Calculated properties

Within WC, Ag2MgSnSTe3 (#9) (remark: doubtful: it includes the strain energy of another functional's geometry) is found to have a formation energy of -0.3 eV per atom.

the Mn-Pd-Ni-Ga compound MnPdNiGa (#119) (+2% biaxial strain in the (001) plane, other dimensions held) was studied in PBEsol, where its density of states within about 0.2 eV of the Fermi level equals 0.396 states/eV per atom, its mean Fermi velocity equals 4.800 10⁵ m/s, its spin polarisation near the Fermi level equals 2.48 %, its largest spin moment on one atom equals 3.529 μB, its magnetocrystalline anisotropy (positive for an easy axis) equals -0.098 meV/atom and its magnetocrystalline anisotropy per volume (positive for an easy axis) equals -1.176 MJ/m³.

Within LDA, CdAlPS (#160) is found to have a hole mass (harmonic mean over directions) of 0.330 m_e.

Within r2SCAN+D3(BJ), C14H14N4O4 (#2) (+3% biaxial strain in the (001) plane, other dimensions held) is found to have a calculated band gap of 1.9 eV.

Be2CuScTe4 (beryllium copper scandium telluride) (#121) was studied in r2SCAN, where its formation energy equals -0.6 eV per atom.

LiS (lithium sulfide) (#194) was studied in MS-PBEl, where its mean electron effective mass equals 0.55 electron masses.

YCuO3 (Pm-3m) was studied in vdW-DF-cx, where its density of states within about 0.2 eV of the Fermi level equals 0.203 states/eV per atom.

Within PBEsol+DMFT, MnPtTe (manganese platinum telluride) (#160) (-0.5% uniaxial strain along [1-100]) is found to have a largest lasting moment of a d shell in the paramagnet of 4.179 μB and a largest instantaneous moment of a d shell of 4.239 μB.